Computed values

magnesia, B atom occupying a Mg lattice site neighboring a B atom occupying a Mg lattice site (B_{Mg}–B_{Mg}) | HSE06 | metastable transition level above valence band (+2/+1) 4.51 eV | metastable transition level below conduction band (+2/+1) 2.03 eV | metastable transition level above valence band (+1/0) 2.94 eV | metastable transition level below conduction band (+1/0) 3.61 eV
monoclinic Cr5KS8(20-1) in C2/m, No. 12, terminated by a half layer of K over CrS, from the bulk band edges | r2SCAN | ionization energy 4.4 eV
monoclinic lithium orthoniobate in P2/c, No. 13, Nb-site vacancy (V_{Nb}) | r2SCAN with HSE06 band edges (remark: further charges may be stable) | emission width at 300 K (hole capture at charge -4) 0.79 eV
kesterite Ag2ZnGeS4 in I-4, Al on Zn's site | DD-RSH-CAM (remark: further charges may be stable) | transition level above valence band (+1/0) 2.65 eV | transition level below conduction band (+1/0) 0.03 eV
rhombohedral SSb2Te2 in R-3m, No. 166, S antisite on the Sb site (S_{Sb}), at the chemical potential limit most favorable to the defect | r2SCAN+rVV10 with HSE06 band edges | formation energy with Fermi level at valence band top (charge +1) 2.04 eV | formation energy with Fermi level at valence band top (charge 0) 1.59 eV | formation energy with Fermi level at valence band top (charge -1) 1.59 eV
tetragonal GeHf3(100) in P42/n, No. 86, terminated by Hf over Ge and Hf | r2SCAN | work function 3.6 eV
monoclinic Ca4O9Ru2 in P21/c, No. 14, neutral O-site vacancy (V_{O}), lattice site 4e, (x, y, z) = (0.13, 0.04, 0.86), at the O-rich chemical potential | r2SCAN | formation energy 3.5 eV
Ba4O3 in P-43m, (100) surface, ending in half a plane of O over 2 Ba, from the bulk band edges | HSE06 | ionization energy 2.5 eV